Calculated properties

We ran r2SCAN on a (0001)-oriented surface of Nb6Mn6Zn2GeSi3 (P-6) and found that its γ_surf is 2.24 J m⁻².
When the (10-12) surface of Zr5Pb3O (P63/mcm) is calculated with r2SCAN, the γ_surf is 1.18 J m⁻².
We ran r2SCAN on the (10-11) surface of Ag4TaSb3O12 (R3m) and found that its γ_surf is 1.09 J m⁻².
When the (110) surface of BaCo8RuSi4 (I4/mcm) is calculated with r2SCAN, the γ_surf is 1.66 J m⁻².
When a (210)-oriented surface of Cr3Mn2 (P-421m) is calculated with r2SCAN+rVV10, the γ_surf is 2.24 J m⁻².
When the (110) surface of bcc Fe (Im-3m) is calculated with r2SCAN, the γ_surf is 2.52 J m⁻². Experimentally, Fe (Im-3m) has a mean surface energy of 2.1 J/m² (generally measured just below the melting point).
We ran r2SCAN+rVV10 on the (20-21) surface of SrCaAu2As2 (P-62m) and found that its γ_surf is 0.87 J m⁻².
When a (110)-oriented surface of ScPtAs (F-43m) is calculated with r2SCAN, the γ_surf is 1.43 J m⁻².